body-centered cubic Na, substitutional bismuth impurity, 1/32 substitution by PBEsol -> substitution energy -1.08 eV